| compound | theory | tuned share of exact exchange at short range [%] | spread of the Wannier function that it's tuned on [Å²] |
|---|---|---|---|
| M-YNbO4 | an optimally tuned hybrid (PBE-based) | 23.8 | 1.10 |
| T2-phase NaNbO3 | an optimally tuned hybrid (PBE-based) | 22.5 | 1.16 |